According to r2SCAN+U, V2LiBr6 [No. 43] has a ΔHf of -1.23 eV per atom.
According to DFT-PBE, AlB2-type BaGa2 [P6/mmm] has a ΔHf of -0.48 eV per atom.
According to HSEsol, InBiCs2Br6 [No. 14] has a ΔHf of -1.28 eV per atom.
According to DFT (r2SCAN), Ba4N2Se [No. 10] has a ΔHf of -1.04 eV per atom.
At the r2SCAN+U level, Al2FeLi3O6 [No. 12] shows a ΔHf of -2.66 eV per atom.
At the DFT (r2SCAN) level, TiBaS3 [No. 166] shows a ΔHf of -1.94 eV per atom.
At the DFT (r2SCAN) level, Zr3Np2Si4 [No. 14] shows a ΔHf of -0.82 eV per atom.
According to DFT (r2SCAN), VMnCuO6 [No. 143] has a ΔHf of -1.72 eV per atom.